Simulation summary

Calculations on ScBiO4 (space group P2/c) with PBEsol (remark: doubtful: two programs disagree under PBEsol) yield an ε(0) of 20.